First-principles data

* NbMo2SiC4 (space group P3m1): SevenNet-l3i5 (machine-learned potential) (remark: doubtful: it relaxed to a cell whose proportions differ from the given one's by over 8%) mean atomic volume 12.4 Å^3/atom
* LiBaAs (space group P-6m2): LDA mean atomic volume 25.5 Å^3/atom